Within r2SCAN, a neutral Zn vacancy in Ag2ZnGeTe4 [I-42m] (32-atom cell, from the pure elements) is found to have an E_f of 1.60 eV.
The neutral V(Hg) defect (site 2 of 7) in ordered Hg0.875Zn0.125Se0.375Te0.625 [#8] (48-atom cell, chemical potentials of the pure elements) was studied in HSE06, where its E_f equals 2.45 eV.
The neutral V(W) defect (site 2 of 2) in Ta2W3C5 (tantalum tungsten carbide) [#187] (40-atom cell, chemical potentials of the pure elements) was studied in r2SCAN, where its E_f equals 6.05 eV.
A neutral Cd vacancy (next to 2 S and 2 Te) in Cd2Hg2STe3 [Pmm2] (32-atom cell, from the pure elements) was studied in r2SCAN, where its E_f equals 2.81 eV.
The neutral V(Li) defect (site 6 of 6) in CuLi6B4O10 [#1] (42-atom cell, chemical potentials of the pure elements) was studied in HSE06, where its E_f equals 3.47 eV.
Within r2SCAN, the neutral V(Ga) defect (site 6 of 7) in ordered In0.125Ga0.875As0.25Sb0.75 [#1] (32-atom cell, chemical potentials of the pure elements) (remark: doubtful) is found to have an E_f of 2.73 eV.
Within PBEsol, the neutral Cu(i) defect in In2Ba3O5Se [#123] (33-atom cell, chemical potentials of the pure elements) is found to have an E_f of 1.83 eV.
The neutral V(Cu) defect in Ni2CuSb (nickel copper antimonide) [#225] (32-atom cell, chemical potentials of the pure elements) was studied in r2SCAN, where its E_f equals 0.15 eV.